Ti2VPt [Ama2]
functional: r2SCAN meta-GGA
transverse speed of sound in a polycrystal: 3.105 km/s
elastic Debye temperature: 417.9 K

BeCd3SeTe3 [Cm]
functional: DFT (PBEsol)
transverse speed of sound in a polycrystal: 1.709 km/s
elastic Debye temperature: 185.3 K

CdSr3CaO5 [Cm]
functional: SevenNet-l3i5 (machine-learned potential)
transverse speed of sound in a polycrystal: 3.010 km/s
elastic Debye temperature: 394.7 K

ordered Hf0.25Ti0.75MoN [I4mm]
functional: r2SCAN meta-GGA
transverse speed of sound in a polycrystal: 4.064 km/s
elastic Debye temperature: 585.3 K

ZnGePAs [Cc]
functional: DFT (PBEsol)
transverse speed of sound in a polycrystal: 3.070 km/s
elastic Debye temperature: 367.9 K

MoW3Cr9 [R3m]
functional: PET-OMat-S (machine-learned potential)
transverse speed of sound in a polycrystal: 2.531 km/s
elastic Debye temperature: 360.4 K

BaSr5Sn2Te8 [Amm2]
functional: PET-OMAD-S (machine-learned potential)
transverse speed of sound in a polycrystal: 1.885 km/s
elastic Debye temperature: 189.1 K

ordered Tl2S0.5Te0.25Se0.25 [P-1]
functional: DFT (PBEsol)
transverse speed of sound in a polycrystal: 1.059 km/s
elastic Debye temperature: 112.3 K

La8SbPTe6 [C2/m]
functional: PET-MAD-S 1.6 (machine-learned potential)
transverse speed of sound in a polycrystal: 2.063 km/s
elastic Debye temperature: 213.2 K

La4Lu2IrTe2 [Amm2]
functional: DFT (PBEsol)
transverse speed of sound in a polycrystal: 1.722 km/s
elastic Debye temperature: 189.5 K

TiTaNi2Al3Si [Pmm2]
functional: DFT (PBEsol)
transverse speed of sound in a polycrystal: 2.894 km/s
elastic Debye temperature: 401.8 K

PtAg3HgCu3 [Pmmm]
functional: DFT (PBEsol)
transverse speed of sound in a polycrystal: 1.882 km/s
elastic Debye temperature: 256.2 K

ZnGa2S2Se2 [P1]
functional: DFT (PBEsol)
transverse speed of sound in a polycrystal: 2.460 km/s
elastic Debye temperature: 289.5 K

Ti3FeCoIr [I4/mmm]
functional: PET-OMat-S (machine-learned potential)
transverse speed of sound in a polycrystal: 2.723 km/s
elastic Debye temperature: 378.2 K

ordered Hf0.25Zr0.75CoNiIn [P-43m]
functional: SevenNet-l3i5 (machine-learned potential)
transverse speed of sound in a polycrystal: 1.921 km/s
elastic Debye temperature: 257.9 K

Sr3LaAg2Zn2 [Cm]
functional: r2SCAN meta-GGA
transverse speed of sound in a polycrystal: 1.352 km/s
elastic Debye temperature: 145.2 K

Mo2Co3Rh3 [Pm]
functional: MACE-MPA-0 (machine-learned potential)
transverse speed of sound in a polycrystal: 3.478 km/s
elastic Debye temperature: 489.5 K

CrWCo10 [Cm]
functional: SevenNet-0 (machine-learned potential)
transverse speed of sound in a polycrystal: 2.399 km/s
elastic Debye temperature: 359.0 K

Ta5VRhNi [Pmm2]
functional: PET-OMat-S (machine-learned potential)
transverse speed of sound in a polycrystal: 2.461 km/s
elastic Debye temperature: 323.5 K

Pt4Ni3Pd3Cu2 [I4/mmm]
functional: MACE-MPA-0 (machine-learned potential)
transverse speed of sound in a polycrystal: 2.162 km/s
elastic Debye temperature: 300.8 K

La4Ru4AlGa [C2]
functional: r2SCAN meta-GGA
transverse speed of sound in a polycrystal: 1.908 km/s
elastic Debye temperature: 227.3 K

PtAlIn3Ga [I212121]
functional: MACE-MPA-0 (machine-learned potential)
transverse speed of sound in a polycrystal: 1.600 km/s
elastic Debye temperature: 189.5 K

ordered Ir2Te2.25S0.75 [P1]
functional: PET-OMAD-S+D3(BJ) (machine-learned potential)
transverse speed of sound in a polycrystal: 2.383 km/s
elastic Debye temperature: 291.8 K

ordered InTe0.25S0.75 [Pm]
functional: r2SCAN meta-GGA
transverse speed of sound in a polycrystal: 1.812 km/s
elastic Debye temperature: 197.8 K

K2NaI3 [Immm]
functional: DFT (PBEsol)
transverse speed of sound in a polycrystal: 1.427 km/s
elastic Debye temperature: 139.1 K

K2Pd3Se4 [Fmmm]
functional: DFT (PBEsol)
transverse speed of sound in a polycrystal: 1.250 km/s
elastic Debye temperature: 143.0 K

SrCaZnP2 [Cmc21]
functional: DFT (PBEsol)
transverse speed of sound in a polycrystal: 3.091 km/s
elastic Debye temperature: 360.5 K

LiAgCu16 [C2/m]
functional: PET-MAD-S 1.6 (machine-learned potential)
transverse speed of sound in a polycrystal: 2.259 km/s
elastic Debye temperature: 330.9 K

Mo3Ag [Cmmm]
functional: DFT (PBEsol)
transverse speed of sound in a polycrystal: 2.195 km/s
elastic Debye temperature: 295.6 K

ZrSiGe [Pm]
functional: r2SCAN meta-GGA
transverse speed of sound in a polycrystal: 3.853 km/s
elastic Debye temperature: 488.1 K

PdPt3Si4 [Pm]
functional: r2SCAN meta-GGA
transverse speed of sound in a polycrystal: 2.612 km/s
elastic Debye temperature: 353.1 K

ordered Rb0.5Na0.5Mg0.75Cd0.25Bi [Fmm2]
functional: DFT (PBEsol)
transverse speed of sound in a polycrystal: 1.339 km/s
elastic Debye temperature: 138.4 K